Computed values

crystal  space group  functional  result
Cl2O8Se2Sr2  C2/m  r²SCAN  minimum selenium–oxygen bond distance d_min 1.62 Å; nearest-neighbour Cl–Cl distance 1.99 Å; minimum strontium–oxygen bond distance d_min 2.40 Å
Al2IrV  Fm-3m  r²SCAN  orbital-resolved DOS at EF for V 3d (eV⁻¹ per V atom) 0.75; orbital-resolved DOS at EF for Ir 5d (eV⁻¹ per Ir atom) 0.28; orbital-resolved DOS at EF for Al 3p (eV⁻¹ per Al atom) 0.14
C15H11N3O4S  P21  r2SCAN+rVV10 shifted to the HSE06 gap  refractive index in the long-wavelength limit 1.90; electronic dielectric constant 3.60; refractive index n (λ = 589 nm) 2.02; long-wavelength birefringence 0.173; birefringence value (Δn) at λ = 589 nm 0.222; direct-transition absorption onset at α = 1 × 10⁴ cm⁻¹ 2.32 eV
Pd2SiY2  C2/c  r²SCAN  (ρλ)_max (worst transport axis) 40.2 ×10⁻¹⁶ Ω m²
Cu2O5S2Sc2Sr3  I4/mmm  r²SCAN  C11 182 GPa; C12 104 GPa; C13 63.6 GPa; C33 117 GPa; C44 51.6 GPa; C66 69.8 GPa
As4MgNi6  P-6m2  r²SCAN  C_abs/V of a small sphere in water (400–700 nm) 17 μm²/μm³; C_abs/V of a small sphere in water (700–1350 nm) 6.7 μm²/μm³
Zr4Ir3Pt  Pm  r²SCAN  incompressibility 174 GPa
C5H4LiNO3S  P-1  r2SCAN+rVV10  C45 3.0 GPa; C46 -2.4 GPa; C56 -3.3 GPa